Calculated properties

| crystal | system | functional | remark | result |
|---|---|---|---|---|
| bare α-Al2O3(0001) | S atom (bonded to O and Al of the surface) of adsorbed atomic S, coverage 0.73 per nm² | r2SCAN ΔSCF on r2SCAN+rVV10 geometries | not checked against measurements; less sure, as electrons probably drifted into a level that the hole pulls down | sulfur 2p3/2 core-electron binding energy shift (ΔCEBE) from S bonded to 2 H in gaseous H2S -2.51 eV; S 2p3/2 core-level shift minus its initial-state part, relative to S bonded to 2 H in gas-phase H2S -2.27 eV |
| amorphous InGaZnO4 surface model (OH coverage = 6.9 nm⁻²) | band of the O-H stretch of hydrogen-bonded OH bonded to Ga and In (one mode per cell) at the reacting site before the step O-SiH2(NHtBu)* + H2O → O-SiH2(OH)* + tBuNH2 (earlier: SiH2(NHtBu)2 binds at O-H and loses NHtBu as tBuNH2), cell area 1.2 nm² | DFT (PBEsol) | such values missed their lab check in r2SCAN+rVV10; one small patch, and a learned potential made the glass | harmonic vibrational frequency 2741 1/cm |
| single H substituting for one O in amorphous In–Si oxide of composition In:Si = 14:1 | - | HSE06 hybrid DFT | a learned potential made the glass; not checked against measurements; only 6 of 12 sites gave a value | σ over sites of the H insertion energy per atom, from H2 gas into the vacancy, empty charge state 0, filled charge state +1, E_F = CBM 0.26 eV |
| 4H-SiC(0001), with one OH on each top Si atom | ordered monolayer of the silanetriol C6H8O3Si (O-H* + R-Si(OH)3 → O-Si(OH)2R* + H2O, R = phenyl), 4.07 molecules per nm², 2 per cell | rev-vdW-DF2 | this kind of calculation missed its lab check; on the hexagonally stacked one of this polytype's two terraces; the silanes aren't cross-linked | SAM thickness (uncoated surface's top atom to molecules' top atom, H atoms excluded) 5.6 Å |
| Ce-alloyed polar Pca2₁ HfO2 with Ce on 12.5% of cation sites | ε = 0% (biaxial), (111) film, Hf28Ce4O64 SQS supercell, uniform P reversal, spacer and polar layers trading places | r2SCAN meta-GGA | the same calculation in r2SCAN+rVV10 missed its lab check; another path to the same state is lower; real films switch at far lower fields | intrinsic E_c from the steepest slope of the path (forward) 11.8 MV/cm; backward-switching intrinsic E_c, from the steepest gradient of the energy–polarization path 11.4 MV/cm |
| amorphous HfO2 film on amorphous SiO2 | O atom (bonded to 4 Hf at 2.03 to 2.69 Å; 4.5 Å from the defect's centre; 5.3 Å into the amorphous HfO2 from the interface) at interstitial H (charge -1; 2.9 Å into the amorphous HfO2 from the interface) in a stack | PBEsol ΔSCF on HSE06 geometries | atoms' shifts narrowly missed their lab check; one small model of the interface; includes a wider rearrangement of the stack | O 1s chemical shift from the average binding energy in the bulk-like region of the amorphous HfO2 in the absence of the defect -0.68 eV; initial-state part of ΔE_B(O 1s) w.r.t. the mean E_B of interior sites in amorphous HfO2 with the defect absent -0.48 eV; final-state contribution to the O 1s core-level shift relative to the mean line inside defect-free amorphous HfO2 -0.20 eV |
| C_O with added F near the a-HfO2/a-InGaZnO4 interface | a-InGaZnO4 side of interface 1, d = 0.9 Å | r2SCAN meta-GGA | one site in one model; includes a wider rearrangement of the stack; its depth differs with its charge; an unsure charge correction; not checked against measurements | reaction energy of passivation with F2 as the atomic reservoir, E_F at midgap of amorphous InGaZnO4 (negative if exothermic) -4.44 eV; ΔE_pass for HF → passivated defect + 1/2 H2, E_F at midgap of a-InGaZnO4 (negative = exothermic) -1.62 eV |
| gaseous Zn(OH)(Me-amd) | name: (N,N'-dimethylacetamidinato)(hydroxo)zinc | G0W0@ωB97X-D3(BJ)//ωB97X-D3(BJ) | not checked against measurements | electron binding energy of occupied level 8, numbered downward from the highest with degenerate levels taken together 14.2 eV; electron binding energy of occupied level 9, numbered downward from the highest with degenerate levels taken together 14.2 eV; electron binding energy of occupied level 10, numbered downward from the highest with degenerate levels taken together 14.5 eV; electron binding energy of occupied level 11, numbered downward from the highest with degenerate levels taken together 14.6 eV; electron binding energy of occupied level 12, numbered downward from the highest with degenerate levels taken together 14.9 eV; electron binding energy of occupied level 13, numbered downward from the highest with degenerate levels taken together 15.8 eV |
| IrCp(CO)2 adsorbed on Ir(111) precovered with 5.0 O per nm² | surface cell area 1.61 nm² | rev-vdW-DF2 | this method missed its lab check on clean surfaces; an adsorbate's ring lies on the surface, and has nearly left its metal | adsorption energy E_ads (negative = bound) -2.85 eV; ΔΔE_ads vs. clean surface (positive = weaker binding) 0.70 eV |
| H_i in a-Sn-Zn-O (Sn:Zn = 1:2) | number of atoms: 154, sample index: 5 | r2SCAN + transition-state theory | a learned potential made the glass; not checked against measurements | proton/deuteron diffusivity ratio (100 °C) 2.0; proton/deuteron diffusivity ratio (200 °C) 1.7; proton/deuteron diffusivity ratio (300 °C) 1.6; proton/deuteron diffusivity ratio (400 °C) 1.5 |
| subsurface S migration toward the (110) surface of Ta | sulfur at 1.6 atoms per nm², moving from its lowest energy minimum at depths of 2.15 to 4.3 Å to its lowest at depths up to 2.15 Å | BEEF-vdW + harmonic transition-state theory on rescaled rev-vdW-DF2 geometries and vibrations | not checked against measurements; the saddle leads to a state with a displaced host atom | log10 of the rate coefficient in 1/s at 200 °C -3.7; log10 of the rate coefficient in 1/s at 300 °C -0.8; log10 of the rate coefficient in 1/s at 400 °C 1.3 |
| oxygen interstitial close to the amorphous Al2O3/amorphous InGaZnO4 interface | 0.5 Å inward from interface 2 in amorphous InGaZnO4, bonded to 1 O + 1 Zn at q = +2 and to 1 Al + 2 In + 1 Zn at q = -2 | r2SCAN meta-GGA | one site in one model; a metastable level in HSE06; the glass itself may hold the carrier; not converged with the cell's size; its depth differs with its charge; the same calculation in HSE06 missed its lab check | E(0/-1) − E_V, with E_V of amorphous InGaZnO4 0.79 eV |